Compound & Symmetry & System & measured & Functional & Result \\
\hline
PbScO(BO3) & Pnma, orthorhombic & - & - & r2SCAN+U+rVV10 & density 5.81 g/cm3 \\
LaZnO2 & P-1, triclinic & - & - & r2SCAN & density 6.51 g/cm3; signed distance to the hull of all other phases (positive above) 105 meV atom⁻¹; cohesive energy 5.38 eV atom⁻¹; DOS at E_F 0.06 per eV per atom \\
LaCo2Al & Pmmn & no spin & - & r2SCAN & density 6.33 g/cm3; cohesive energy 4.32 eV atom⁻¹; DOS at E_F 1.604 per eV per atom \\
MnSnS2 & Pm, monoclinic & - & - & r2SCAN+rVV10 & density 4.20 g/cm3; signed distance to the hull of all other phases (positive above) 32 meV atom⁻¹; cohesive energy 4.05 eV atom⁻¹ \\
ZrRe2B3 & Cmcm, orthorhombic & - & - & r2SCAN & density 12.54 g/cm3; cohesive energy 6.96 eV atom⁻¹; DOS at E_F 0.37 per eV per atom \\
Al3BC3 & Pnma, orthorhombic & - & Al3BC3 (phase not stated): density 2.58 g/cm³ (ceramic) & r2SCAN & density 2.66 g/cm3; signed distance to the hull of all other phases (positive above) -30 meV atom⁻¹; cohesive energy 5.91 eV atom⁻¹ \\
Y2Si & I4/mmm, tetragonal & - & - & r2SCAN & density 4.16 g/cm3; signed distance to the hull of all other phases (positive above) 221 meV atom⁻¹; cohesive energy 4.78 eV atom⁻¹; DOS at E_F 0.67 per eV per atom \\
CuAl2SiTe6 & P3 & - & - & r2SCAN+rVV10 & density 5.21 g/cm3; signed distance to the hull of all other phases (positive above) 115 meV atom⁻¹; cohesive energy 3.35 eV atom⁻¹; DOS at E_F 0.14 per eV per atom \\
YMg3N3 & R-3m, rhombohedral & - & - & r2SCAN & density 3.68 g/cm3; signed distance to the hull of all other phases (positive above) 48 meV atom⁻¹; cohesive energy 4.54 eV atom⁻¹ \\
SiO2 & I-42d & - & SiO2 (amorphous, fused quartz fiber): density 2.2 g/cm³; SiO2 (phase not stated): cohesive energy 424 kcal/mol & r2SCAN & density 1.96 g/cm3; signed distance to the hull of all other phases (positive above) 364 meV atom⁻¹; cohesive energy 6.11 eV atom⁻¹ \\
YInHfTe5 & P3m1, trigonal & - & - & r2SCAN+rVV10 & density 6.25 g/cm3; signed distance to the hull of all other phases (positive above) 65 meV atom⁻¹; cohesive energy 4.23 eV atom⁻¹ \\
P & C2/m & - & P (cubic P4, I-43m): density 1820 kg/m³ (298 K); P (phase not stated): cohesive energy 314.6 kJ/mol (enthalpy of atomisation) & r2SCAN+rVV10 & density 2.90 g/cm3; cohesive energy 3.39 eV atom⁻¹; DOS at E_F 0.331 per eV per atom \\
Sr3AsN & Pnma, orthorhombic & - & - & r2SCAN & density 4.43 g/cm3; signed distance to the hull of all other phases (positive above) -86 meV atom⁻¹; cohesive energy 3.71 eV atom⁻¹ \\
Cr8GaGe3C4 & Pmm2, orthorhombic & - & - & r2SCAN & density 6.67 g/cm3; signed distance to the hull of all other phases (positive above) 1 meV atom⁻¹; cohesive energy 4.61 eV atom⁻¹; DOS at E_F 0.42 per eV per atom \\
Cd4MnFe4Al6S20 & C2, monoclinic & - & - & r2SCAN & density 3.23 g/cm3; signed distance to the hull of all other phases (positive above) 26 meV atom⁻¹; cohesive energy 3.99 eV atom⁻¹ \\
TiNb2As5 & C2/m, monoclinic & without spin polarization & - & r2SCAN+rVV10 & density 6.87 g/cm3; cohesive energy 4.87 eV atom⁻¹; DOS at E_F 0.137 per eV per atom \\
RhZn3As3 & C2/m, monoclinic & - & - & r2SCAN+rVV10 & density 6.80 g/cm3; signed distance to the hull of all other phases (positive above) 163 meV atom⁻¹; cohesive energy 3.05 eV atom⁻¹; DOS at E_F 0.18 per eV per atom \\
Ti3NbGe2 & Pmm2, orthorhombic & - & - & r2SCAN & density 6.47 g/cm3; signed distance to the hull of all other phases (positive above) -6 meV atom⁻¹; cohesive energy 5.37 eV atom⁻¹; DOS at E_F 0.31 per eV per atom \\
CrFe3As3 & C2/m, monoclinic & - & - & r2SCAN+rVV10 & density 7.09 g/cm3; signed distance to the hull of all other phases (positive above) 72 meV atom⁻¹; cohesive energy 4.08 eV atom⁻¹; DOS at E_F 0.39 per eV per atom \\
Ta5Ge & C2/m, monoclinic & - & - & r2SCAN & density 15.40 g/cm3; signed distance to the hull of all other phases (positive above) 187 meV atom⁻¹; cohesive energy 7.31 eV atom⁻¹; DOS at E_F 0.73 per eV per atom \\
pyrite-type RuTe2 & - & without spin polarization & RuTe2 (pyrite, Pa-3): density 9.066 g/cm³ & r2SCAN+rVV10 & density 8.96 g/cm3; cohesive energy 4.31 eV atom⁻¹ \\
Hg2Cd3SeS4 & I-4m2, tetragonal & - & - & r2SCAN+rVV10 & density 6.06 g/cm3; signed distance to the hull of all other phases (positive above) 20 meV atom⁻¹; cohesive energy 2.60 eV atom⁻¹ \\
HoCu4Au & F-43m & - & - & r2SCAN & density 11.75 g/cm3; signed distance to the hull of all other phases (positive above) -29 meV atom⁻¹; DOS at E_F 0.53 per eV per atom \\
MgAg4Bi2 & C2/m, monoclinic & - & - & r2SCAN+rVV10 & density 9.16 g/cm3; signed distance to the hull of all other phases (positive above) 30 meV atom⁻¹ \\